With r2SCANh, we obtain for HfV2WO10 in P4, No. 75 (pressurized to 10 GPa) a calculated E_gap of 2.07 eV.
Calculations on Y2Zr2S7 in C2/m, No. 12 with PBEsol yield an enthalpy of formation of -1.66 eV atom⁻¹.
With LDA, we obtain for TaP2 in P6/mmm a V/N of 14.1 Å3/atom.
Calculations on Ga2BNAs2 in P3m1, No. 156 with r²SCAN yield a V/N of 15.8 Å3/atom.